Simulation summary

With r2SCAN, we obtain for tetragonal BaLi2GeSe4 (I-42m) a ΔHf of -1.3 eV per atom. Calculations on tetragonal Hg-1212 (Ba2CaCu2HgO6) (P4/mmm) with r2SCAN yield a ΔHf of -1.9 eV per atom. With r2SCAN, we obtain for monoclinic Cu2B2TeS3 (C2) a ΔHf of -0.3 eV per atom. With r2SCAN, we obtain for orthorhombic Y3CTe (Cmcm) a ΔHf of -0.9 eV per atom. Calculations on orthorhombic Pd4SrSi2 (Cmmm) with r2SCAN yield a ΔHf of -0.7 eV per atom. With r²SCAN+U, we obtain for inverse spinel magnesium gallate (Imma) a ΔHf of -2.5 eV per atom. With r2SCAN, we obtain for tetragonal ZnFe8 (I4/mmm) a ΔHf of 0.0 eV per atom. Calculations on monoclinic TiZr2N2 (C2/m) with r2SCAN yield a ΔHf of -1.6 eV per atom.